First-principles data

Q: What does DFT (r2SCAN) give for zinc-blende GaAs (space group F-43m)?
A: The calculated least direct gap is 0.96 eV.
In experiments on GaAs (F-43m), the band gap is 1.42 eV (cubic, direct).

Q: What does r²SCAN+rVV10 give for the monoclinic TlI₂(110) surface (space group P2₁/c)?
A: The surface energy is 0.19 J/m2.

Q: What does r²SCANh give for orthorhombic Sr₉As₄O₃ (space group Cmc2₁) (spin-unpolarized)?
A: The calculated least direct gap is 2.12 eV and the density is 4.36 g/cm³.

Task: estimate the Eliashberg theory (on r²SCAN's linear response, with PBEsol's spin-orbit correction) result for rhombohedral Pd₃Tl₂S₂ (space group R-3m) (spin-orbit: if heavy).
Answer: superconducting temperature by isotropic Eliashberg theory in r2SCAN, with any correction for spin-orbit coupling 0.2 K, superconducting temperature by anisotropic Eliashberg theory in r2SCAN, with any correction for spin-orbit coupling 0.3 K, electron-phonon coupling λ in r2SCAN, with any correction for spin-orbit coupling 0.43, logarithmic mean energy of the phonons that couple in r2SCAN, with any correction for spin-orbit coupling 8.5 meV, Sommerfeld coefficient γ in r2SCAN, with any correction for spin-orbit coupling 10.77 mJ/(mol K²) and London penetration depth without defects in r2SCAN, with any correction for spin-orbit coupling 92 nm

Q: What does DFT (r2SCAN) give for Co3Zn (space group Pm-3m)?
A: The largest atomic moment is 1.87 μB, the magnetisation is 1.34 T, the size of the spin polarisation at Fermi level is 67 % and the lead of parallel spins over the best other order is 107 meV per magnetic atom.

Q: What does hybrid DFT (HSE06) give for triclinic ordered Mg₀.₇₅Cd₀.₂₅Sb₂ (space group P1)?
A: The calculated band gap is 1.46 eV.

Task: estimate the r²SCAN+rVV10 result for the (100) surface of SbAsSe3 (space group C2).
Answer: ionization energy 5.44 eV

Q: What does r²SCAN+rVV10 give for orthorhombic Ba₄Sr₇GaSb₉ (space group Iba2)?
A: The bulk modulus is 30 GPa.

Task: estimate the DFT (r2SCAN) result for orthorhombic Be₂AlAsSe₂ (space group Cmc2₁) (temperature: 300).
Answer: lattice thermal conductivity in its best direction at 300 K by the Boltzmann equation in r2SCAN 43.37 W/(m K), mean lattice thermal conductivity with one isotope of each element at 300 K by the Boltzmann equation in r2SCAN 49.26 W/(m K), share of the heat-carrying phonons' scattering that is by four-phonon collisions at 300 K by the Boltzmann equation in r2SCAN 6.2 %, free path beyond which half of the heat is carried at 300 K by the Boltzmann equation in r2SCAN 153.4 nm, lattice thermal conductivity along a at 300 K by the Boltzmann equation in r2SCAN 43.22 W/(m K) and lattice thermal conductivity along b at 300 K by the Boltzmann equation in r2SCAN 42.27 W/(m K)

Task: estimate the r²SCAN+D3 result for triclinic Sr₂HgTaO₆ (space group P-1).
Answer: bulk modulus 118 GPa

Task: estimate the phonons at Γ and the response to a field (r²SCAN) result for tetragonal KBiTi₂O₆ (space group I4mm) (temperature: 300, bands: hse06, carriers: holes, doping: 19).
Answer: static permittivity, as AMSET was given it 45.6 and polar phonon's effective energy 52 meV

Task: estimate the DFT (r2SCAN) result for rhombohedral MgZr₂Te₃ (space group R-3m).
Answer: net moment 0.00 μB/atom